DFT results

Compound & Symmetry & Case & Functional & Remark & Electron effective mass [m_0] & observed \\
\hline
GeSi₃O₈ & P3, #143 & +1.6% uniaxial strain along [0001], other dimensions held & DFT-PBEsol & - & 0.63 & - \\
SnO (tin monoxide) & - & two-dimensional crystal, on the lattice of PbO & DFT-PBEsol & - & 0.47 & - \\
cubic perovskite barium titanate & - & +1% uniaxial strain along [110] & vdW-DF-C09 & - & 0.56 & unstrained BaTiO3 (phase not stated): electron mass = 10 m_e (smallest effective mass, slightly oxygen-deficient) \\
Ga₂YBN₄ & P3m1, #156 & - & r²SCAN+rVV10 & - & 0.52 & - \\
BiSbSeTe2 & - & sheet, +2% biaxial strain in its plane & DFT-PBE & - & 0.09 & - \\
PbSiF₆ (lead fluorosilicate) & R3̄, #148 & +1% biaxial strain in the (10-10) plane & DFT (LDA) & - & 0.85 & - \\
MnSiO₃ (manganese metasilicate) & R3̄, #148 & - & LDA+U & - & 0.40 & - \\
Ga₂AlAs₃ & P3m1, #156 & - & DFT (LDA) & doubtful & 0.08 & - \\